{"formula": "RuIrBr6", "sg": "P-31m", "case": "neutral Br vacancy, 24-atom cell", "xc": "r²SCAN+D3(BJ)", "electronic DOS in a window of about ±0.4 eV centered on the Fermi energy [states/eV per atom]": 0.440}